{"formula": "O-deficient site (V_O) with 2 F added, close to the a-SiO2/a-InGaZnO4 interface", "case": "d_int = 6.4 Å (in a-InGaZnO4, from interface #1)", "xc": "DFT-r2SCAN", "remark": "one site in one model; a nearby site is lower; a lower state of another sort isn't counted; a lower structure may be missing; not checked against measurements", "binding energy (positive if bound) relative to 2 separate atoms of interstitial F 5.1 Å into the amorphous InGaZnO4, Fermi level at the VBM of amorphous InGaZnO4 [eV]": 2.59}